Calculated properties

With GGA-PBEsol, we obtain for Fe at the Ru position (Fe_Ru) in YMnRuC2 (yttrium manganese ruthenium carbide) in No. 119 (1/5 substitution) an electronic DOS in a window of about ±0.4 eV centered on the Fermi energy of 0.648 states/eV per atom, a near-E_F spin polarization of -12.22 % and a highest spin magnetic moment among all atomic sites of 0.906 μB.

With GGA-PBEsol, we obtain for Co3Pd in P4/mmm an electronic DOS in a window of about ±0.4 eV centered on the Fermi energy of 1.096 states/eV per atom, a near-E_F spin polarization of -65.51 % and a highest spin magnetic moment among all atomic sites of 1.791 μB.

Calculations on NbMo3SSe7 in No. 156 with r2SCAN+rVV10+SOC yield an electronic DOS in a window of about ±0.4 eV centered on the Fermi energy of 0.207 states/eV per atom.

With r2SCAN+SOC, we obtain for W2Sn2S7Se in No. 8 an electronic DOS in a window of about ±0.4 eV centered on the Fermi energy of 0.312 states/eV per atom.

Calculations on P at the C position (P_C) (next to 6 W) in Hf2W2C3Si in No. 194 (16.7% P substitution) with mBEEF yield an electronic DOS in a window of about ±0.4 eV centered on the Fermi energy of 0.364 states/eV per atom.

With TM, we obtain for the Pd-Cu-Sn compound Pd2CuSn in No. 123 an electronic DOS in a window of about ±0.4 eV centered on the Fermi energy of 0.396 states/eV per atom.

Calculations on Nb4GaGe (niobium gallium germanide) in No. 124 with r²SCAN yield an electronic DOS in a window of about ±0.4 eV centered on the Fermi energy of 0.653 states/eV per atom.

With HSE, we obtain for Ni at the Rh position (Ni_Rh) (site 1 of 2) in V-Rh-Pd compound V5Rh4Pd in No. 123 (25% Ni substitution) an electronic DOS in a window of about ±0.4 eV centered on the Fermi energy of 0.766 states/eV per atom.

With HSE03, we obtain for a neutral Pd antisite on the Zn site (Pd_Zn) (next to 4 Pd and 4 Zn) in Ti-Pd-Zn compound TiPdZn2 in No. 216 (32-site supercell) an electronic DOS in a window of about ±0.4 eV centered on the Fermi energy of 0.477 states/eV per atom.

With r²SCAN, we obtain for Pd3Te3Se in No. 8 an electronic DOS in a window of about ±0.4 eV centered on the Fermi energy of 0.494 states/eV per atom, a polycrystalline shear modulus in the Voigt-Reuss-Hill approximation of 24.41 GPa, an E_Hill of 66.00 GPa, an E_mix (ref. Pd3Te4 and Pd3Se4, both C2/m) of 9.102 meV/atom, a Hill-averaged Poisson ratio of 0.352 and a longitudinal sound velocity v_l (polycrystalline) of 3.614 km/s.

With HSE, we obtain for Cu6BiAsS8 in No. 216 an electronic DOS in a window of about ±0.4 eV centered on the Fermi energy of 0.210 states/eV per atom.

Calculations on the Mg-In compound Mg7In in No. 12 with HSE yield an electronic DOS in a window of about ±0.4 eV centered on the Fermi energy of 0.364 states/eV per atom.